Computed values

r2SCAN+U run on triclinic Y4Ni3FeO12 (P-1, No. 2) finished: mean atoms-in-molecules (AIM) basin volume for Y = 11.8 Å^3, mean atoms-in-molecules (AIM) basin volume for Ni = 7.6 Å^3, mean atoms-in-molecules (AIM) basin volume for Fe = 6.9 Å^3, mean atoms-in-molecules (AIM) basin volume for O = 11.6 Å^3